{"formula": "InS3Sb", "sg": "C2/m", "case": "+0.5% (100) biaxial strain", "xc": "r2SCAN+D3(BJ)", "elastic strain energy [meV per atom]": 0.413, "mean biaxial stress (tension positive) [GPa]": 0.541}
{"formula": "SrMg2Rh", "sg": "R3m", "xc": "v2-sregTM", "density of states within about 0.2 eV of the Fermi energy [states/eV per atom]": 0.489, "avg. Fermi velocity vF [10⁵ m/s]": 5.066}
{"formula": "HgK2P2Rb2", "sg": "R-3m", "xc": "r²SCAN", "remark": "without LO-TO splitting", "ω_max(Γ) [cm-1]": 328}
{"formula": "AuKNa2O2", "sg": "Pnnm", "xc": "WC", "minimum optical phonon frequency ω_min at the Γ point (imaginary modes negative) [cm-1]": 50.11}
{"formula": "Ta2V2Si4SbP3", "sg": "I4mm", "xc": "SevenNet-0 (machine-learned potential)", "B0 [GPa]": 157}
{"formula": "TlInS", "sg": "Cmcm", "case": "-2.4% biaxial strain in the (001) plane", "xc": "LDA", "volume [A^3/atom]": 24}
{"formula": "CdHg4SeTe4", "sg": "R3m", "case": "[11-20], [0001] shear strain component = +1.2%", "xc": "r²SCAN", "calculated band-gap energy [eV]": 0.0}
{"formula": "BaLi2Na2P2", "sg": "R-3m", "xc": "r²SCAN", "formation enthalpy [eV/atom]": -0.8}
{"formula": "CuInSSe", "sg": "Cc", "xc": "r²SCAN", "remark": "doubtful: the gap is so narrow that the bands may be inverted", "me* [mₑ]": 0.06}
{"formula": "Ba2Br6RbTl", "sg": "R3", "xc": "r²SCAN", "remark": "without LO-TO splitting", "ω_max(Γ) [cm-1]": 131}
{"formula": "Ga5In3S3Se5", "sg": "P3m1", "case": "pressure: 1 GPa", "xc": "r2SCAN+D3(BJ)", "minimum optical phonon frequency ω_min at the Γ point (imaginary modes negative) [cm-1]": 15.47}
{"formula": "RuSi", "sg": "R-3m", "xc": "PBEsol+DMFT", "maximum dynamically screened moment of a d shell in the paramagnetic state [Bohr magnetons]": 0.000, "largest instantaneous d-shell moment m_inst [Bohr magnetons]": 1.400, "quasiparticle mass enhancement 1/Z": 1.053}